Bi2O2ClBr, ultrathin sheet, -2% equibiaxial in-plane strain by DFT (r2SCAN) => lowest zone-center optical phonon frequency (negative if imaginary) 70.93 cm-1
Sc2In2Se3Te3 [Pm], at 4 GPa by HSEsol => theoretical band gap Eg 0.0 eV
HfRu5Si4 [P4/mmm, no. 123] by DFT (PBEsol) => atomic volume 13 Å3/atom
Lu3Cu3SeS5 [P31m, no. 157], [1-100], [11-20] shear strain component = +1.5% by DFT (PBEsol) => hole effective mass (harmonic mean over directions) 0.388 m0, strain energy Es 0.620 meV/atom, shearing stress 0.690 GPa